Calculated properties

Crystal & Space group & System & Functional & Remark & Result \\
\hline
CaThI$_{2}$Br$_{4}$ & C2, No. 5 & - & rVV10 & - & B$_{0}$ 17 GPa \\
Sn7C & P-43m & +1.5% shear strain between [001] and [110] & DFT-PBEsol & without LO-TO splitting & highest phonon wavenumber at q = 0 (without LO–TO splitting) 437 cm⁻¹ \\